Sn$_{3}$Ge$_{8}$Pb [P3m1]; MACE-MPA-0 (machine-learned potential) (remark: without LO-TO splitting); ω$_{max}$(Γ) 230 cm-1
Cd2TaAlB8 [P6/mmm]; DFT-PBEsol (remark: without LO-TO splitting); ω$_{max}$(Γ) 908 cm-1
RbCaH$_{2}$F [P4/mmm], +0.8% uniaxial strain along [100]; DFT-PBEsol (remark: without LO-TO splitting); ω$_{max}$(Γ) 1138 cm-1
Cu$_{3}$AsS$_{4}$ [P$\bar{4}$3m], +2.4% biaxial strain in the (001) plane, other dimensions held; DFT-PBEsol (remark: without LO-TO splitting); ω$_{max}$(Γ) 307 cm-1
TaCoAl$_{5}$ [P4/mmm]; DFT-PBEsol (remark: without LO-TO splitting); ω$_{max}$(Γ) 391 cm-1
Zn$_{3}$PCl$_{2}$I [Pm]; DFT-PBEsol (remark: without LO-TO splitting); ω$_{max}$(Γ) 393 cm-1
ZrPtSn [F$\bar{4}$3m], +1.5% uniaxial strain along [001]; BEEF-vdW (remark: without LO-TO splitting); ω$_{max}$(Γ) 180 cm-1
Mg$_{3}$Y$_{6}$Al$_{2}$In [Immm]; PET-OMat-S (machine-learned potential) (remark: without LO-TO splitting); ω$_{max}$(Γ) 245 cm-1
Au2Bi2O2SSe [P4mm]; rVV10 (remark: without LO-TO splitting); ω$_{max}$(Γ) 396 cm-1
Ag$_{4}$SnSb [P4/mmm], +1% biaxial strain in the (110) plane; DFT-PBEsol (remark: without LO-TO splitting); ω$_{max}$(Γ) 141 cm-1
PdZr$_{2}$ [I4/mcm]; BEEF-vdW (remark: without LO-TO splitting); ω$_{max}$(Γ) 230 cm-1
NbNiGe [P4/nmm]; PET-OMat-S (machine-learned potential) (remark: without LO-TO splitting); ω$_{max}$(Γ) 295 cm-1
Ru2Ga3 [I4/mmm], +1.5% uniaxial strain along [100]; hybrid DFT (HSE06) (remark: without LO-TO splitting); ω$_{max}$(Γ) 250 cm-1
HfCoZn [Cmcm], +0.75% uniaxial strain along [100]; SevenNet-l3i5 (machine-learned potential) (remark: without LO-TO splitting); ω$_{max}$(Γ) 246 cm-1
Sc$_{4}$HfTiIr$_{6}$ [C2/m]; DFT-PBEsol (remark: without LO-TO splitting); ω$_{max}$(Γ) 294 cm-1
Ag5Zn [Pmmm]; DFT (LDA) (remark: without LO-TO splitting); ω$_{max}$(Γ) 204 cm-1
Li$_{8}$SF$_{6}$ [R$\bar{3}$]; PET-MAD-S 1.6 (machine-learned potential) (remark: without LO-TO splitting); ω$_{max}$(Γ) 577 cm-1
GeC [R$\bar{3}$m], -1.5% biaxial strain in the (0001) plane; DFT-PBEsol (remark: without LO-TO splitting); ω$_{max}$(Γ) 967 cm-1
NbRu$_{3}$Co$_{2}$ [P$\bar{6}$m2]; DFT (r2SCAN) (remark: without LO-TO splitting); ω$_{max}$(Γ) 261 cm-1
HfCuZn [Immm]; DFT-PBEsol (remark: without LO-TO splitting); ω$_{max}$(Γ) 233 cm-1
W$_{2}$Ru [Cmmm]; DFT (r2SCAN) (remark: without LO-TO splitting); ω$_{max}$(Γ) 216 cm-1
Mg$_{2}$In$_{2}$O$_{5}$ [R3m]; DFT-PBEsol (remark: without LO-TO splitting); ω$_{max}$(Γ) 667 cm-1
K$_{2}$AsF$_{5}$ [I4mm]; PET-MAD-S 1.6 (machine-learned potential) (remark: without LO-TO splitting); ω$_{max}$(Γ) 615 cm-1
MgNb$_{2}$Ni$_{3}$ [P4/mmm], on the lattice of MgNb2Ir3; hybrid DFT (HSE06) (remark: without LO-TO splitting); ω$_{max}$(Γ) 199 cm-1